We ran DFT (LDA) on As2TaW (Imm2) and found that its bulk modulus is 216 GPa.